First-principles data

Within optB88-vdW//rev-vdW-DF2, the reaction Ru(Me-amd)(CO)* → Ru(CO)* + Me-amd* on Ru(0001) precovered with 9.8 O per nm² (1.02 nm² cell, Me-amd: N,N'-dimethylacetamidinate) (remark: the same calculation in rev-vdW-DF2 missed its lab check on clean surfaces' barriers; DFT didn't follow the whole path; it binds differently on the clean surface) is found to have an energy of the transition state less that on the clean surface, both relative to the gas of 1.98 eV.

Within rev-vdW-DF2, the reaction MoCp(CO)2(NO)* + H* → Mo(CO)2(NO)* + CpH* on Mo(110) precovered with 11.4 H per nm² (1.75 nm² of surface per periodic cell) (remark: this method missed its lab check on clean surfaces' barriers; only an estimate, as no saddle converged; the clean surface's cell may differ in width; the clean surface's value is doubtful) is found to have an energy of the transition state less that on the clean surface, both relative to the gas of 2.62 eV.

the reaction H2* + Cl* → HCl* + H* on Rh(111) precovered with 6.0 I per nm² (1.01 nm² of surface per periodic cell) was studied in rev-vdW-DF2 (remark: this method missed its lab check on clean surfaces' barriers; DFT didn't follow the whole path; it binds differently on the clean surface; the clean surface's value is doubtful), where its energy of the transition state less that on the clean surface, both relative to the gas equals 0.37 eV.